Ca2Au2Ga [C2/m] by PET-OMat-S (machine-learned potential) -> highest zone-centre vibration of the computed cell 194.7 cm⁻¹
CuCdGaSe3 [Cm] by DFT (PBEsol) -> highest zone-centre vibration of the computed cell 257.0 cm⁻¹